Compound; Space group; Method; Volume [Å³ per atom]
Sn2PdAg3Cu2; Pm, #6; SevenNet-0 (machine-learned potential); 17
Ta2AlLaO8; P2, #3; SevenNet-l3i5+D3(BJ) (machine-learned potential); 12
Mg3RuPd2InGe2; Amm2; HSE06; 17
NbTaO5; P4/nmm, #129; r²SCAN; 14